Compound & Space group & System & Method & Remark & Conduction-band effective mass [m0] \\
\hline
ordered RbTe$_{0.5}$Se$_{0.5}$S$_2$ & P1 & - & optB88-vdW & - & 0.88 \\
Tl2HfSe3 & P21/m & - & r2SCAN+rVV10 & - & 0.60 \\
ZrSSe & Pmn21 & sheet, 5 layers & rVV10 & - & 0.73 \\
F$_4$Fr$_5$H & I4/m & - & TASK & - & 0.59 \\
In3GaAl2N6 & C2 & - & r²SCAN & - & 0.16 \\
ordered AlAs$_{0.375}$P$_{0.125}$Sb$_{0.5}$ & C2 & - & rSCAN & doubtful & 0.33 \\
Sc2S2BrI & Pmm2 & sheet, 1 layer & rVV10 & doubtful & 0.99 \\
GeK$_2$MgS$_4$ & C2 & - & rMS-RPBEl & - & 1.70 \\
GaInMgO$_6$Zn$_2$ & Pm & - & LDA & - & 0.21 \\
Ga8Se3S5 & Cm & - & r2SCAN+D3(BJ) & doubtful & 0.45 \\
mercury selenide (HgSe) & Pnma & two-dimensional crystal, 3-layer-thick film & r2SCAN+D3(BJ) & - & 0.15 \\
CdSTe$_2$Zn$_2$ & Imm2 & - & HISS+SOC & - & 0.15 \\
ordered WTe$_{1.25}$S$_{0.75}$ & Cm & - & rVV10 & doubtful & 0.57 \\
RbNaCdO2 & C2/c & - & BEEF-vdW & - & 0.33 \\
AgCl$_2$F$_4$FrSn & C2 & - & r²SCAN & - & 0.61 \\
Ca2In2S5 & P-3m1 & sheet, 1 layer & rVV10 & - & 0.20 \\